Computed values

crystal	space group	theory	remark	enthalpy of mixing ΔH<sub>mix</sub> from the Cm end members BiGaO<sub>3</sub> and BiAlO<sub>3</sub> [meV/atom]
Bi2AlGaO6	Cm	LAK	doubtful: it includes the strain energy of another functional's geometry	3.577